Simulation summary

At the DFT-PBEsol level, HfSi4Ti (Amm2) (+2% uniaxial strain along [001], other dimensions held) shows a calculated band gap of 0.00 eV.

At the HSE06@PBE level, β-TaNO (P21/c) (+0.8% biaxial strain in the (010) plane) shows a calculated band gap of 3.28 eV. In the lab, unstrained TaNO (P21/c) shows a band gap of 2.5 eV.

At the HSE06@PBE level, O2Sn (P3221) (at 8 GPa) shows a calculated band gap of 2.48 eV. In experiments on O2Sn (rutile, P42/mnm) at ambient pressure, the band gap is 3.54 eV (298 K, direct).

According to GW (G0W0 from PBE), B2NP (P3m1) (-1% biaxial strain in the (11-20) plane) has a calculated band gap of 1.12 eV.